First-principles data

V3Ir [#225] was studied in HISS+SOC, where its calculated Eg equals 0.00 eV. In experiments on V3Ir (A15, Pm-3n), the band gap is 0 eV (a metal, no gap).